aqueous conversion of [Hf(O2)(OH)3(H2O)2]⁻ (distorted pentagonal bipyramidal, singlet, ligand bound by 2 O) to [Hf(HO2)(OH)4(H2O)]⁻ (octahedral, singlet, ligand bound by 1 O, protonated at O), balanced by liquid water; ligand, in any protonation state: peroxide; r2SCAN-D4/SMD//B3LYP-D4 with no outer waters (remark: not checked against measurements); standard-state Gibbs free energy change (25 °C): 9.7 kJ mol⁻¹
aqueous conversion of [Ba(H2O)9]²⁺ (capped square antiprismatic, singlet) to [Ba(H2O)8]²⁺ (square antiprismatic, singlet), balanced by liquid water; LC-ωPBE-D3(BJ)/SMD//B3LYP-D4 with no outer waters (remark: not checked against measurements); standard-state Gibbs free energy change (25 °C): -8.7 kJ mol⁻¹
aqueous conversion of [Co(C6H5N3)(H2O)5]³⁺ (octahedral, singlet, ligand bound by 1 ring N, protonated at ring N) to [Co(C6H5N3)(H2O)5]³⁺ (octahedral, quintet, ligand bound by 1 ring N, protonated at ring N), ligand, in any protonation state: benzotriazole; r2SCAN-D4/SMD//B3LYP-D4 with no outer waters (remark: not checked against measurements); standard-state Gibbs free energy change (25 °C): 48.2 kJ mol⁻¹
aqueous conversion of [Ni(NH3)(OH)(H2O)4]⁺ (octahedral, triplet) to [Ni(NH3)(OH)(H2O)3]⁺ (square pyramidal, triplet), balanced by liquid water; LC-ωPBE-D3(BJ)/SMD//B3LYP-D4 with no outer waters (remark: not checked against measurements); standard-state Gibbs free energy change (25 °C): 2.2 kJ mol⁻¹
aqueous conversion of [Cu(SO4)(H2O)3]⁻ (roughly tetrahedral, singlet, ligand bound by 1 sulfuryl O) to [Cu(SO4)(H2O)]⁻ (linear, singlet, ligand bound by 1 sulfuryl O), balanced by liquid water; ligand, in any protonation state: sulfate; ωB97M-V/SMD//B3LYP-D4 with no outer waters (remark: not checked against measurements); standard-state Gibbs free energy change (25 °C): -5.6 kJ mol⁻¹
aqueous conversion of [Ba(C5H7O2)(H2O)7]⁺ (distorted tricapped trigonal prismatic, singlet, ligand bound by 2 carbonyl O) to [Ba(C5H7O2)(H2O)6]⁺ (dodecahedral, singlet, ligand bound by 2 carbonyl O), balanced by liquid water; ligand, in any protonation state: acetylacetonate; LC-ωPBE-D3(BJ)/SMD//B3LYP-D4 with no outer waters (remark: not checked against measurements); standard-state Gibbs free energy change (25 °C): -3.2 kJ mol⁻¹
the aqueous conversion of [HfCl(OH)4(H2O)]⁻ (octahedral, singlet) to [HfCl(OH)4]⁻ (trigonal bipyramidal, singlet), balanced by liquid water; PBE0-D3(BJ)/SMD//B3LYP-D4 with no outer waters (remark: not checked against measurements); standard-state Gibbs free energy change (25 °C): 2.7 kJ mol⁻¹
aqueous conversion of [Cu(C3H6NO2)(H2O)] (distorted T-shaped, singlet, ligand bound by 1 amine N and 1 carboxyl O) to [Cu(C3H6NO2)(H2O)2] (T-shaped, singlet, ligand bound by 1 amine N), balanced by liquid water; ligand, in any protonation state: L-alaninate; PBE0-D3(BJ)/SMD//B3LYP-D4 with no outer waters (remark: not checked against measurements); standard-state Gibbs free energy change (25 °C): 14.7 kJ mol⁻¹
aqueous conversion of [Hg(NH3)3(H2O)2]²⁺ (trigonal bipyramidal, singlet) to [Hg(NH3)3]²⁺ (T-shaped, singlet), balanced by liquid water; r2SCAN-D4/SMD//B3LYP-D4 with no outer waters (remark: not checked against measurements); standard-state Gibbs free energy change (25 °C): -4.4 kJ mol⁻¹
the aqueous conversion of [Fe(CN)5(H2O)]³⁻ (octahedral, singlet, ligand bound by 5 C) to [Fe(CN)5]³⁻ (trigonal bipyramidal, quintet, ligand bound by 5 C), balanced by liquid water; ligand, in any protonation state: cyanide; PBE0-D3(BJ)/SMD//B3LYP-D4 with no outer waters (remark: not checked against measurements; a species may have a lower form); standard-state Gibbs free energy change (25 °C): 41.1 kJ mol⁻¹
the aqueous conversion of [Ca(NH2OH)(H2O)7]²⁺ (square antiprismatic, singlet, ligand bound by 1 O on N, protonated at amine N) to [Ca(NH2OH)(H2O)6]²⁺ (capped trigonal prismatic, singlet, ligand bound by 1 O on N, protonated at amine N), balanced by liquid water; ligand, in any protonation state: hydroxylamine; LC-ωPBE-D3(BJ)/SMD//B3LYP-D4 with no outer waters (remark: not checked against measurements); standard-state Gibbs free energy change (25 °C): -7.9 kJ mol⁻¹
aqueous conversion of [TiO(NH3)(H2O)4]²⁺ (octahedral, singlet) to [TiO(NH3)(H2O)5]²⁺ (pentagonal bipyramidal, singlet), balanced by liquid water; r2SCAN-D4/SMD//B3LYP-D4 with no outer waters (remark: not checked against measurements); standard-state Gibbs free energy change (25 °C): 23.4 kJ mol⁻¹
aqueous conversion of [Ru(HO2)2(OH)2(H2O)2] (octahedral, triplet, ligand bound by 2 O, protonated at O ×2) to [Ru(HO2)2(OH)2(H2O)2] (octahedral, singlet, ligand bound by 2 O, protonated at O ×2), ligand, in any protonation state: peroxide; PBE0-D3(BJ)/SMD//B3LYP-D4 with no outer waters (remark: not checked against measurements); standard-state Gibbs free energy change (25 °C): 10.1 kJ mol⁻¹
aqueous conversion of [MoO2(C4H5O6)(OH)(H2O)] (distorted octahedral, singlet, ligand bound by 1 alcohol OH and 1 carboxyl O, protonated at alcohol O, carboxyl O and coordinated alcohol O) to [MoO2(C4H5O6)(OH)] (octahedral, singlet, ligand bound by 1 alcohol O and 2 carboxyl O, protonated at alcohol O and carboxyl O ×2), balanced by liquid water; ligand, in any protonation state: L-tartrate; PBE0-D3(BJ)/SMD//B3LYP-D4 with no outer waters (remark: not checked against measurements); standard-state Gibbs free energy change (25 °C): 12.1 kJ mol⁻¹
the aqueous conversion of [Hf(C2H3O2)(OH)3(H2O)2] (distorted octahedral, singlet, ligand bound by 1 carboxyl O) to [Hf(C2H3O2)(OH)3(H2O)2] (pentagonal bipyramidal, singlet, ligand bound by 2 carboxyl O), ligand, in any protonation state: acetate; LC-ωPBE-D3(BJ)/SMD//B3LYP-D4 with no outer waters (remark: not checked against measurements); standard-state Gibbs free energy change (25 °C): 11.0 kJ mol⁻¹
aqueous conversion of [Mo(OH)3(H2O)3]⁺ (distorted octahedral, triplet) to [MoO(OH)(H2O)4]⁺ (octahedral, singlet), balanced by liquid water; LC-ωPBE-D3(BJ)/SMD//B3LYP-D4 with no outer waters (remark: not checked against measurements); standard-state Gibbs free energy change (25 °C): 23.2 kJ mol⁻¹
the aqueous conversion of [Hf(OH)2(H2O)6]²⁺ (dodecahedral, singlet) to [Hf(OH)2(H2O)4]²⁺ (octahedral, singlet), balanced by liquid water; r2SCAN-D4/SMD//B3LYP-D4 with no outer waters (remark: not checked against measurements); standard-state Gibbs free energy change (25 °C): -3.6 kJ mol⁻¹
aqueous conversion of [Bi(C2H5NO2)(OH)(H2O)3]²⁺ (distorted pentagonal pyramidal, singlet, ligand bound by 2 carboxyl O, protonated at amine N) to [Bi(C2H4NO2)(H2O)5]²⁺ (pentagonal bipyramidal, singlet, ligand bound by 1 amine N and 1 carboxyl O), balanced by liquid water; ligand, in any protonation state: glycinate; ωB97M-V/SMD//B3LYP-D4 with no outer waters (remark: not checked against measurements); standard-state Gibbs free energy change (25 °C): 10.5 kJ mol⁻¹
aqueous conversion of [TaO(C3H2O4)(OH)2(H2O)]⁻ (distorted octahedral, singlet, ligand bound by 2 carboxyl O) to [Ta(C3H2O4)(OH)4]⁻ (octahedral, singlet, ligand bound by 2 carboxyl O), balanced by liquid water; ligand, in any protonation state: malonate; r2SCAN-D4/SMD//B3LYP-D4 with no outer waters (remark: not checked against measurements); standard-state Gibbs free energy change (25 °C): -8.3 kJ mol⁻¹
aqueous conversion of [Cd(H2O2)(OH)2(H2O)2] (distorted square pyramidal, singlet, ligand bound by 1 OH, protonated at O and coordinated O) to [Cd(HO2)(OH)(H2O)3] (square pyramidal, singlet, ligand bound by 1 O, protonated at O), balanced by liquid water; ligand, in any protonation state: peroxide; ωB97M-V/SMD//B3LYP-D4 with no outer waters (remark: not checked against measurements); standard-state Gibbs free energy change (25 °C): -2.2 kJ mol⁻¹
aqueous conversion of [Mg(C2O4)(H2O)4] (octahedral, singlet, ligand bound by 2 carboxyl O) to [Mg(C2O4)(H2O)5] (octahedral, singlet, ligand bound by 1 carboxyl O), balanced by liquid water; ligand, in any protonation state: oxalate; PBE0-D3(BJ)/SMD//B3LYP-D4 with no outer waters (remark: not checked against measurements); standard-state Gibbs free energy change (25 °C): 29.3 kJ mol⁻¹
the aqueous conversion of [Mn(C2H3O2)(H2O)4]⁺ (distorted octahedral, sextet, ligand bound by 2 carboxyl O) to [Mn(C2H3O2)(H2O)3]⁺ (trigonal bipyramidal, sextet, ligand bound by 2 carboxyl O), balanced by liquid water; ligand, in any protonation state: acetate; PBE0-D3(BJ)/SMD//B3LYP-D4 with no outer waters (remark: not checked against measurements); standard-state Gibbs free energy change (25 °C): 12.5 kJ mol⁻¹
aqueous conversion of [Cd(C5H7O2)(H2O)5]⁺ (pentagonal bipyramidal, singlet, ligand bound by 2 carbonyl O) to [Cd(C5H7O2)(H2O)4]⁺ (octahedral, singlet, ligand bound by 2 carbonyl O), balanced by liquid water; ligand, in any protonation state: acetylacetonate; PBE0-D3(BJ)/SMD//B3LYP-D4 with no outer waters (remark: not checked against measurements); standard-state Gibbs free energy change (25 °C): -23.8 kJ mol⁻¹
aqueous conversion of [SbCl4(H2O)]⁻ (distorted square pyramidal, singlet) to [SbCl4]⁻ (seesaw, singlet), balanced by liquid water; LC-ωPBE-D3(BJ)/SMD//B3LYP-D4 with no outer waters (remark: not checked against measurements); standard-state Gibbs free energy change (25 °C): -13.6 kJ mol⁻¹
aqueous conversion of [Ni(C2H8N2)(OH)(H2O)3]⁺ (octahedral, triplet, ligand bound by 2 amine N) to [Ni(C2H8N2)(OH)(H2O)2]⁺ (square pyramidal, triplet, ligand bound by 2 amine N), balanced by liquid water; ligand, in any protonation state: ethylenediamine; ωB97M-V/SMD//B3LYP-D4 with no outer waters (remark: not checked against measurements); standard-state Gibbs free energy change (25 °C): 4.7 kJ mol⁻¹
aqueous conversion of [Hf(C10H12N2O8)(H2O)2] (dodecahedral, singlet, ligand bound by 2 amine N and 4 carboxyl O) to [Hf(C10H12N2O8)(H2O)] (pentagonal bipyramidal, singlet, ligand bound by 2 amine N and 4 carboxyl O), balanced by liquid water; ligand, in any protonation state: ethylenediaminetetraacetate; ωB97M-V/SMD//B3LYP-D4 with no outer waters (remark: not checked against measurements); standard-state Gibbs free energy change (25 °C): 18.4 kJ mol⁻¹
the aqueous conversion of [Ni(HO2)3(H2O)3]⁻ (octahedral, triplet, ligand bound by 3 O, protonated at O ×3) to [Ni(HO2)2(H2O2)(OH)(H2O)2]⁻ (octahedral, triplet, ligand bound by 2 O and 1 OH, protonated at O ×3 and coordinated O), balanced by liquid water; ligand, in any protonation state: peroxide; ωB97M-V/SMD//B3LYP-D4 with no outer waters (remark: not checked against measurements); standard-state Gibbs free energy change (25 °C): 2.8 kJ mol⁻¹
aqueous conversion of [WO2(C2H4O2)(OH)2(H2O)] (distorted octahedral, singlet, ligand bound by 1 carboxyl O, protonated at carboxyl O) to [WO2(C2H3O2)(OH)(H2O)] (octahedral, singlet, ligand bound by 2 carboxyl O), balanced by liquid water; ligand, in any protonation state: acetate; PBE0-D3(BJ)/SMD//B3LYP-D4 with no outer waters (remark: not checked against measurements); standard-state Gibbs free energy change (25 °C): 3.1 kJ mol⁻¹
the aqueous conversion of [NbO(O2)(OH)2(H2O)2]⁻ (pentagonal bipyramidal, singlet, ligand bound by 2 O) to [NbO(O2)(OH)2]⁻ (trigonal bipyramidal, singlet, ligand bound by 2 O), balanced by liquid water; ligand, in any protonation state: peroxide; ωB97M-V/SMD//B3LYP-D4 with 12 explicit outer waters and a learned potential's vibrations (remark: not checked against measurements; unsure by about 10 kJ/mol); standard-state Gibbs free energy change (25 °C): 8.0 kJ mol⁻¹
the aqueous conversion of [Mn(C2H7NO)(H2O)4]²⁺ (octahedral, sextet, ligand bound by 1 alcohol OH and 1 amine N, protonated at coordinated alcohol O) to [Mn(C2H7NO)(H2O)5]²⁺ (octahedral, sextet, ligand bound by 1 amine N, protonated at alcohol O), balanced by liquid water; ligand, in any protonation state: ethanolamine; r2SCAN-D4/SMD//B3LYP-D4 with no outer waters (remark: not checked against measurements); standard-state Gibbs free energy change (25 °C): 12.9 kJ mol⁻¹
aqueous conversion of C10H15N2O8⁻ (singlet, protonated at amine N ×2 and carboxyl O) to C10H15N2O8⁻ (singlet, closed by a hydrogen bond from an acidic OH to another of its oxygens, protonated at amine N ×2 and carboxyl O), ligand, in any protonation state: ethylenediaminetetraacetate; LC-ωPBE-D3(BJ)/SMD//B3LYP-D4 with no outer waters (remark: not checked against measurements); standard-state Gibbs free energy change (25 °C): -1.3 kJ mol⁻¹
aqueous conversion of [BiCl2(H2O)6]⁺ (dodecahedral, singlet) to [BiCl2(H2O)3]⁺ (square pyramidal, singlet), balanced by liquid water; LC-ωPBE-D3(BJ)/SMD//B3LYP-D4 with no outer waters (remark: not checked against measurements); standard-state Gibbs free energy change (25 °C): -14.3 kJ mol⁻¹